Q: What does GGA-PBE give for tetragonal ordered SnSe0.25Te0.75 [P4/mmm] (-1.5% biaxial strain in the (001) plane) (remark: doubtful)?
A: The energy relative to the unstrained structure is 5.826 meV per atom.

Task: estimate the GGA-PBE result for tetragonal ScGeSbTe4 [I-4m2] (-0.75% biaxial strain in the (001) plane) (remark: doubtful).
Answer: energy relative to the unstrained structure 1.525 meV per atom

Task: estimate the EAM (force field) result for monoclinic Al5CuCo [Cm] (-1% biaxial strain in the (010) plane).
Answer: energy relative to the unstrained structure 1.508 meV per atom and direction-averaged in-plane stress σip (positive for tension) -1.599 GPa

Q: What does GFN1-xTB (tight binding) give for tetragonal NiCo3Si8 [I4/mmm] (-2% biaxial strain in the (001) plane)?
A: The energy relative to the unstrained structure is 5.316 meV per atom and the direction-averaged in-plane stress σip (positive for tension) is -2.751 GPa.

Q: What does r²SCAN+rVV10 give for rhombohedral ordered AlSe0.5S0.5 [R3m] (+2.4% biaxial strain in the (0001) plane, other dimensions held)?
A: The energy relative to the unstrained structure is 11.05 meV per atom and the direction-averaged in-plane stress σip (positive for tension) is 3.083 GPa.

Task: estimate the PET-OMat-S (machine-learned potential) result for Ti5Sn3 [P63/mcm] (-2.4% biaxial strain in the (0001) plane).
Answer: energy relative to the unstrained structure 19.16 meV per atom and direction-averaged in-plane stress σip (positive for tension) -6.966 GPa

Task: estimate the SevenNet-l3i5 (machine-learned potential) result for orthorhombic Ni3CoB2 [Fmm2] (-0.75% biaxial strain in the (001) plane).
Answer: energy relative to the unstrained structure 1.373 meV per atom and direction-averaged in-plane stress σip (positive for tension) -3.407 GPa

Task: estimate the MACE-MPA-0 (machine-learned potential) result for trigonal Al2LuYO6 [P-3m1] (-1% biaxial strain in the (0001) plane).
Answer: energy relative to the unstrained structure 1.562 meV per atom and direction-averaged in-plane stress σip (positive for tension) -2.156 GPa

Q: What does RPBE give for zinc blende AlP [F-43m] (+1.5% biaxial strain in the (001) plane)?
A: The energy relative to the unstrained structure is 3.596 meV per atom and the direction-averaged in-plane stress σip (positive for tension) is 1.811 GPa.

Task: estimate the GFN1-xTB (tight binding) result for 2H-WSe2 [P63/mmc] (+1.5% biaxial strain in the (0001) plane).
Answer: energy relative to the unstrained structure 5.209 meV per atom and direction-averaged in-plane stress σip (positive for tension) 2.891 GPa

Task: estimate the MACE-MPA-0 (machine-learned potential) result for tetragonal TiZr2SiO8 [I-4m2] (+2% biaxial strain in the (001) plane).
Answer: energy relative to the unstrained structure 8.891 meV per atom and direction-averaged in-plane stress σip (positive for tension) 5.656 GPa

Task: estimate the GGA-PBEsol result for MgZnHg6SeSTe6 [R3m] (-0.75% biaxial strain in the (0001) plane).
Answer: energy relative to the unstrained structure 0.840 meV per atom and direction-averaged in-plane stress σip (positive for tension) -0.564 GPa

Q: What does SevenNet-l3i5 (machine-learned potential) give for rhombohedral HfBa4O6 [R-3c] (+0.5% uniaxial strain along [0001])?
A: The energy relative to the unstrained structure is 0.246 meV per atom and the uniaxial stress (tension positive) is 0.829 GPa.

Q: What does DFT-LDA give for cubic FeMgCaH6 [F-43m] (+1.5% biaxial strain in the (110) plane)?
A: The energy relative to the unstrained structure is 1.607 meV per atom and the direction-averaged in-plane stress σip (positive for tension) is 2.333 GPa.

Q: What does r2SCAN meta-GGA give for a freestanding sheet of MoW2S3Se3 (+3.6% uniaxial strain in its plane, at right angles to a shortest lattice vector)?
A: The energy relative to the unstrained structure is 14.54 meV per atom and the 2D uniaxial stress σ (positive in tension) is 4.178 N/m.

Task: estimate the SevenNet-l3i5 (machine-learned potential) result for tetragonal MoWC [I-4m2] (-0.8% uniaxial strain along [110]).
Answer: energy relative to the unstrained structure 0.435 meV per atom and uniaxial stress (tension positive) -1.424 GPa

Q: What does GFN1-xTB (tight binding) give for TiN (+2.25% biaxial strain in the (001) plane, other dimensions held)?
A: The energy relative to the unstrained structure is 15.62 meV per atom and the direction-averaged in-plane stress σip (positive for tension) is 10.83 GPa.

Q: What does DFT-LDA give for trigonal CuAl2 [P-3m1] (+2% biaxial strain in the (0001) plane, other dimensions held) (remark: doubtful)?
A: The energy relative to the unstrained structure is 7.836 meV per atom.

Task: estimate the GGA-PBE result for Ge3Si3N8 [Imm2] (-1.5% uniaxial strain along [100]).
Answer: energy relative to the unstrained structure 3.040 meV per atom and uniaxial stress (tension positive) -7.245 GPa

Task: estimate the GGA-PBE result for α-Si3N4 (-1.5% biaxial strain in the (0001) plane) (remark: doubtful).
Answer: energy relative to the unstrained structure 7.302 meV per atom

Task: estimate the PET-MAD-S 1.6 (machine-learned potential) result for rhombohedral PdRh [R-3m] (+1.5% biaxial strain in the (0001) plane).
Answer: energy relative to the unstrained structure 7.943 meV per atom and direction-averaged in-plane stress σip (positive for tension) 5.750 GPa

Task: estimate the DFT-LDA result for O1-NiO2 [P-3m1] (-0.75% biaxial strain in the (0001) plane).
Answer: energy relative to the unstrained structure 1.523 meV per atom and direction-averaged in-plane stress σip (positive for tension) -3.612 GPa

Q: What does GGA-PBE give for monoclinic AlGaN2O8 [C2] (+1.6% biaxial strain in the (001) plane, other dimensions held)?
A: The energy relative to the unstrained structure is 1.087 meV per atom and the direction-averaged in-plane stress σip (positive for tension) is 1.540 GPa.

Q: What does AM05 give for rhombohedral CoPdOS [R3m] (-2.4% uniaxial strain along [0001])?
A: The energy relative to the unstrained structure is 8.533 meV per atom and the uniaxial stress (tension positive) is -9.278 GPa.

Q: What does r2SCAN meta-GGA give for monoclinic AlGa2InO6 [Cm] (+3% uniaxial strain along [010], other dimensions held) (remark: doubtful: it includes the strain energy of another functional's geometry)?
A: The energy relative to the unstrained structure is 10.95 meV per atom.

Task: estimate the GGA-PBEsol result for rhombohedral CoBiO3 [R3c] (-2% biaxial strain in the (0001) plane).
Answer: energy relative to the unstrained structure 9.707 meV per atom and direction-averaged in-plane stress σip (positive for tension) -6.908 GPa

Task: estimate the PET-OMat-S (machine-learned potential) result for layered α-AlLiO2 (-1% biaxial strain in the (0001) plane).
Answer: energy relative to the unstrained structure 2.473 meV per atom and direction-averaged in-plane stress σip (positive for tension) -4.931 GPa

Q: What does PET-OMat-S (machine-learned potential) give for trigonal K2As2SnS6 [P-3] (-0.75% uniaxial strain along [11-20])?
A: The energy relative to the unstrained structure is 0.251 meV per atom and the uniaxial stress (tension positive) is -0.405 GPa.

Task: estimate the PET-OMAD-S (machine-learned potential) result for wurtzite AlSb (-4.5% biaxial strain in the (0001) plane).
Answer: energy relative to the unstrained structure 43.22 meV per atom and direction-averaged in-plane stress σip (positive for tension) -5.616 GPa

Task: estimate the GGA-PBE result for cubic perovskite TiBaO3 (+1% biaxial strain in the (001) plane).
Answer: energy relative to the unstrained structure 2.239 meV per atom and direction-averaged in-plane stress σip (positive for tension) 2.907 GPa

Q: What does RPBE give for monoclinic SnGeSi4O12 [C2] (-2.4% biaxial strain in the (001) plane, other dimensions held) (remark: doubtful: it includes the strain energy of another functional's geometry)?
A: The energy relative to the unstrained structure is 8.743 meV per atom.

Task: estimate the PET-OMAD-S+D3(BJ) (machine-learned potential) result for rutile TiO2 (+1.8% shear strain between [110] and [001]).
Answer: energy relative to the unstrained structure 1.229 meV per atom and shear stress component 2.133 GPa